First-principles data

Calculations on orthorhombic PdPtGeSi (100) in Pmn2₁ (7.2 Å film) with GGA-PBEsol yield a mean NN distance of 2.399 Å, a film thickness (nucleus to nucleus) of 5.511 Å and a shortest interatomic distance d_min of 2.329 Å.
Calculations on the (10-10) surface of Cu2InAlO4 in P-3m1 (5.3 Å film) with GGA-PBEsol yield a mean NN distance of 1.868 Å, a film thickness (nucleus to nucleus) of 4.870 Å and a shortest interatomic distance d_min of 1.827 Å.
With r²SCAN, we obtain for trigonal ordered In₀.₅Al₀.₅As (112̄0) in P3m1 (8.3 Å film) a mean NN distance of 2.482 Å, a film thickness (nucleus to nucleus) of 6.970 Å and a shortest interatomic distance d_min of 2.414 Å.
With PBE+D3(BJ), we obtain for a two-dimensional (2D) nanosheet of rhombohedral Zn₂PI in R3m (3 layers) a mean NN distance of 2.405 Å, a distance between the outermost atomic planes of 18.03 Å and an avg. interlayer spacing of 7.109 Å.
Calculations on a (001)-oriented surface of tetragonal Sr₂FeO₄ (strontium iron oxide) in I4/mmm (12.4 Å film) with GGA-PBE yield a mean NN distance of 2.105 Å, a film thickness (nucleus to nucleus) of 10.07 Å and a shortest interatomic distance d_min of 1.905 Å.
Calculations on a sheet of InBiBr6 with GGA-PBEsol yield a mean NN distance of 2.711 Å, a distance between the outermost atomic planes of 3.187 Å, a unit-cell parameter a of 7.008 Å, a mean Bi–neighbor distance (6 nearest neighbors) of 2.865 Å and a mean In–neighbor distance (6 nearest neighbors) of 2.689 Å.
Calculations on a (110)-oriented surface of cubic IrCoAl₂ intermetallic in Fm3̄m (4.1 Å film) with GGA-PBEsol yield a mean NN distance of 2.514 Å, a film thickness (nucleus to nucleus) of 2.225 Å and a shortest interatomic distance d_min of 2.509 Å.
With GGA-PBE, we obtain for alpha-PdBi₂ (010) (8.7 Å film) a mean NN distance of 2.794 Å, a film thickness (nucleus to nucleus) of 6.749 Å and a shortest interatomic distance d_min of 2.762 Å.
With GGA-PBEsol, we obtain for orthorhombic ordered GaAs₀.₈Sb₀.₂ (100) in Imm2 (6.1 Å film) a mean NN distance of 2.477 Å, a film thickness (nucleus to nucleus) of 4.841 Å and a shortest interatomic distance d_min of 2.444 Å.
Calculations on the (010) surface of LiGaS2 in Pna21 (15.8 Å film) with GGA-PBEsol yield a mean NN distance of 2.296 Å, a film thickness (nucleus to nucleus) of 14.39 Å and a shortest interatomic distance d_min of 2.152 Å.
Calculations on monoclinic TaTiGe₂Si₂ (100) in C2 (4.3 Å film) with r²SCAN yield a mean NN distance of 2.583 Å, a film thickness (nucleus to nucleus) of 3.112 Å and a shortest interatomic distance d_min of 2.554 Å.
With GGA-PBEsol, we obtain for a (010)-oriented surface of orthorhombic LaAu intermetallic in Cmcm (5.7 Å film) a mean NN distance of 3.034 Å, a film thickness (nucleus to nucleus) of 3.059 Å and a shortest interatomic distance d_min of 2.958 Å.
Calculations on tetragonal SnTiSrBaO₆ (100) in I4̄ (8.5 Å film) with GGA-PBEsol yield a mean NN distance of 2.050 Å, a film thickness (nucleus to nucleus) of 7.959 Å and a shortest interatomic distance d_min of 1.753 Å.
Calculations on the (11-20) surface of BeGeAs2 in R3m (9.7 Å film) with GGA-PBE yield a mean NN distance of 2.295 Å, a film thickness (nucleus to nucleus) of 8.177 Å and a shortest interatomic distance d_min of 2.178 Å.
With GGA-PBEsol, we obtain for rock-salt barium sulfide (110) (6.7 Å film) a mean NN distance of 3.097 Å, a film thickness (nucleus to nucleus) of 4.301 Å and a shortest interatomic distance d_min of 3.087 Å.
Calculations on a (101̄0)-oriented surface of hexagonal W₂AlN (tungsten aluminum nitride) in P6₃/mmc (7.4 Å film) with GGA-PBE yield a mean NN distance of 2.249 Å, a film thickness (nucleus to nucleus) of 6.417 Å and a shortest interatomic distance d_min of 2.068 Å.
With GGA-PBEsol, we obtain for the (100) surface of HfMoO5 in Pmn21 (7.7 Å film) a mean NN distance of 1.857 Å, a film thickness (nucleus to nucleus) of 8.016 Å and a shortest interatomic distance d_min of 1.682 Å.
With GGA-PBEsol, we obtain for a (001) thin film of WSi₂ (tungsten disilicide) (about 12 Å thick, with As for the outermost Si) a mean NN distance of 2.618 Å, a distance between the outermost atomic planes of 10.79 Å and a substituent–host nearest-neighbor distance in the film of 2.717 Å.
With r²SCAN, we obtain for a (110)-oriented surface of cubic CdO (cadmium oxide) in F4̄3m (5.4 Å film) a mean NN distance of 2.122 Å, a film thickness (nucleus to nucleus) of 3.601 Å and a shortest interatomic distance d_min of 2.087 Å.
Calculations on a (100)-oriented surface of orthorhombic In₂Ga₂AlAs₅ (indium gallium aluminum arsenide) in Imm2 (8.2 Å film) with GGA-PBEsol yield a mean NN distance of 2.484 Å, a film thickness (nucleus to nucleus) of 7.098 Å and a shortest interatomic distance d_min of 2.425 Å.
Calculations on the (10-10) surface of Hf2TiC3 in P-3m1 (8.3 Å film) with GGA-PBEsol yield a mean NN distance of 2.129 Å, a film thickness (nucleus to nucleus) of 7.085 Å and a shortest interatomic distance d_min of 2.031 Å.
Calculations on chalcopyrite cadmium germanium phosphide (110) in I4̄2d (4.0 Å film) with r²SCAN yield a mean NN distance of 2.303 Å, a film thickness (nucleus to nucleus) of 3.084 Å and a shortest interatomic distance d_min of 2.225 Å.
Calculations on trigonal AlGa₂P₂As (112̄0) in P3m1 (5.9 Å film) with GGA-PBEsol yield a mean NN distance of 2.358 Å, a film thickness (nucleus to nucleus) of 4.527 Å and a shortest interatomic distance d_min of 2.319 Å.
Calculations on hexagonal ZrSiC₂ (101̄0) in P6₃mc (5.9 Å film) with GGA-PBE yield a mean NN distance of 1.952 Å, a film thickness (nucleus to nucleus) of 5.266 Å and a shortest interatomic distance d_min of 1.795 Å.